Simulation summary

We ran MACE-MPA-0 (machine-learned potential) on a two-dimensional crystal of Pb<sub>4</sub>S<sub>3</sub>O (remark: doubtful: the cell and its end members may not have kept one structure) and found that its mixing energy relative to isostructural PbO and PbS sheets is 56.18 meV per atom.

We ran GGA-PBEsol on a two-dimensional crystal of Pb<sub>4</sub>SO<sub>3</sub> (remark: doubtful: it includes the strain energy of another functional's geometry) and found that its mixing energy relative to isostructural PbO and PbS sheets is 128.2 meV per atom.